Simulation summary

Crystal; Case; Functional; Remark; Result
amorphous InGaZnO4 (cooled at 270 K/ps); "Zn atom (bonded to 5 O; 2.51 Å from the defect) at interstitial H (charge +1; as a hydroxyl; nearest metals Zn at 2.4 Å, Zn at 2.5 Å, Zn at 2.6 Å, Ga at 2.6 Å and In at 2.6 Å)"; HSE06 on r2SCAN geometries; "such values missed their lab check; a learned potential made the glass"; ⁶⁷Zn quadrupolar coupling constant C_Q 15.3 MHz
In-Ga-Zn oxide (amorphous, 2:1:1 metal atomic ratio); Zn atom (bonded to 4 O at 1.91 to 2.21 Å), sample 5, generated by quenching, no defect introduced; HSE06 on r2SCAN geometries; "such values missed their lab check; a learned potential made the glass"; ⁶⁷Zn quadrupolar coupling constant C_Q 30.8 MHz
amorphous indium zinc oxide with an atomic In:Zn ratio of 1:3; "Zn atom (bonded to 4 O; 3.59 Å from the defect) at interstitial H (charge +1; as a hydroxyl; nearest metals Zn at 2.5 Å, Zn at 2.5 Å, Zn at 2.6 Å, Zn at 2.6 Å and Zn at 2.6 Å)"; LAK on r2SCAN geometries; "such values missed their lab check; a learned potential made the glass; includes a lasting rearrangement of the glass"; ⁶⁷Zn quadrupolar coupling constant C_Q 24.1 MHz
amorphous In-Zn oxide (In:Zn = 1:2); "Zn atom (bonded to 3 O; to 4 O without the defect; 1.67 Å from the defect) at an O vacancy (charge 0; the missing O was bonded to 2 In and 2 Zn; nearest metals Zn at 1.7 Å, In at 1.8 Å, In at 2.1 Å, Zn at 2.9 Å and Zn at 3.5 Å)"; HSE06 on r2SCAN geometries; "such values missed their lab check; a learned potential made the glass; it may ionize in a larger cell"; ⁶⁷Zn quadrupolar coupling constant C_Q 13.5 MHz
In-Ga-Zn oxide (amorphous, 1:1:4 metal atomic ratio); "Zn atom (bonded to 5 O; 3.85 Å from the defect) at an O vacancy holding one H (charge +1; as H on metal; the missing O was bonded to 2 Ga and 1 Zn; nearest metals Zn at 1.9 Å, Ga at 1.9 Å, Ga at 1.9 Å, Ga at 3.2 Å and Ga at 3.4 Å)"; HSE06 on r2SCAN geometries; "such values missed their lab check; a learned potential made the glass; the sign means little, as η is near 1"; ⁶⁷Zn quadrupolar coupling constant C_Q -31.0 MHz
In-Ga-Zn oxide (amorphous, 1:3:6 metal atomic ratio); "Zn atom (bonded to 4 O; 2.86 Å from the defect) at an O vacancy holding one H (charge -1; as H on metal; the missing O was bonded to 2 Ga and 1 Zn; nearest metals Ga at 1.8 Å, Zn at 2.0 Å, Ga at 2.4 Å, Zn at 2.5 Å and Zn at 3.1 Å)"; HSE06 on r2SCAN geometries; "such values missed their lab check; a learned potential made the glass; it may ionize in a larger cell; metals trap two of the electrons, and in HSE06 such forms are almost never as stable as charge +1"; ⁶⁷Zn quadrupolar coupling constant C_Q -20.5 MHz
In-Ga-Zn oxide (amorphous, 3:1:2 metal atomic ratio); "Zn atom (neighbours O at 1.87, 1.97 and 1.99 Å; H at 1.91 Å; nearest metal In at 3.02 Å; 1.91 Å from the defect) at an O vacancy holding one H (charge +1; as H on metal; the missing O was bonded to 3 In and 1 Zn; nearest metals Zn at 2.0 Å, In at 2.2 Å, In at 2.5 Å, In at 2.5 Å and In at 3.6 Å)"; HSE06 on r2SCAN geometries; "such values missed their lab check; a learned potential made the glass; the sign means little, as η is near 1"; "⁶⁷Zn quadrupolar coupling constant C_Q 35.0 MHz; EFG asymmetry parameter η 0.99"
In-Ga-Zn oxide (amorphous, 2:1:2 metal atomic ratio); Zn atom (bonded to 4 O at 1.97 to 2.03 Å), sample 2, generated by quenching, no defect introduced; r2SCAN with semicore states; "such values missed their lab check; a learned potential made the glass"; ⁶⁷Zn quadrupolar coupling constant C_Q 13.3 MHz
amorphous Ga-Zn oxide (Ga:Zn = 1:5); Zn atom (bonded to 4 O at 1.90 to 2.02 Å), defect-free, quenched sample 2; DFT (r2SCAN); "such values missed their lab check; a learned potential made the glass"; "⁶⁷Zn quadrupolar coupling constant C_Q -13.2 MHz; EFG asymmetry parameter η 0.72"
In-Ga-Zn oxide (amorphous, 5:1:3 metal atomic ratio); "Zn atom (neighbours O at 1.96, 2.09, 2.22 and 2.29 Å; H at 1.68 Å; nearest metal Zn at 2.70 Å; 1.68 Å from the defect) at interstitial H (charge -1; as H on metal; nearest metals Zn at 1.7 Å, Zn at 1.8 Å, Zn at 1.9 Å, In at 3.3 Å and In at 3.3 Å)"; DFT (r2SCAN); "such values missed their lab check; a learned potential made the glass; usually not the lowest form at this charge"; "⁶⁷Zn quadrupolar coupling constant C_Q 32.3 MHz; EFG asymmetry parameter η 0.64"
In-Ga-Zn oxide (amorphous, 4:1:1 metal atomic ratio); Zn atom (bonded to 4 O at 1.87 to 2.19 Å), sample 1, generated by quenching, no defect introduced; r2SCAN with semicore states; "such values missed their lab check; a learned potential made the glass"; ⁶⁷Zn quadrupolar coupling constant C_Q 30.6 MHz
In-Ga-Zn oxide (amorphous, 1:1:2 metal atomic ratio); "Zn atom (bonded to 4 O; 3.52 Å from the defect) at an O vacancy holding one H (charge +1; as H on metal; the missing O was bonded to 2 Ga and 1 Zn; nearest metals Ga at 1.8 Å, Ga at 2.1 Å, Ga at 3.2 Å, Zn at 3.4 Å and Zn at 3.4 Å)"; HSE06 on r2SCAN geometries; "such values missed their lab check; a learned potential made the glass; includes a lasting rearrangement of the glass"; ⁶⁷Zn quadrupolar coupling constant C_Q -19.1 MHz
In-Ga-Zn oxide (amorphous, 4:2:3 metal atomic ratio); "Zn atom (bonded to 4 O; 3.99 Å from the defect) at an O vacancy (charge 0; the missing O was bonded to 1 In, 1 Ga and 1 Zn; nearest metals Ga at 1.6 Å, Zn at 1.7 Å, In at 2.3 Å, In at 3.0 Å and Zn at 3.1 Å)"; HSE06 on r2SCAN geometries; "such values missed their lab check; a learned potential made the glass"; ⁶⁷Zn quadrupolar coupling constant C_Q 16.2 MHz
amorphous gallium zinc oxide with an atomic Ga:Zn ratio of 1:2; "Zn atom (bonded to 4 O; 2.83 Å from the defect) at interstitial H (charge -1; as H on metal; nearest metals Ga at 1.6 Å, Zn at 1.8 Å, Zn at 2.8 Å, Ga at 2.9 Å and Ga at 2.9 Å)"; HSE06 on r2SCAN geometries; "such values missed their lab check; a learned potential made the glass; usually not the lowest form at this charge"; ⁶⁷Zn quadrupolar coupling constant C_Q 19.7 MHz
amorphous In-Ga-Zn oxide (In:Ga:Zn = 1:3:2); "Zn atom (bonded to 4 O; 3.82 Å from the defect) at interstitial H (charge -1; as a hydroxyl; nearest metals Ga at 2.4 Å, Ga at 2.5 Å, Zn at 2.6 Å, Zn at 2.7 Å and In at 2.8 Å)"; LAK on r2SCAN geometries; "such values missed their lab check; a learned potential made the glass; metals trap two of the electrons, and in HSE06 such forms are almost never as stable as charge +1"; ⁶⁷Zn quadrupolar coupling constant C_Q 27.2 MHz
In-Ga-Zn oxide (amorphous, 5:1:6 metal atomic ratio); Zn atom (bonded to 4 O at 1.93 to 2.13 Å), sample 4, generated by quenching, no defect introduced; r2SCAN with semicore states; "such values missed their lab check; a learned potential made the glass"; ⁶⁷Zn quadrupolar coupling constant C_Q 28.7 MHz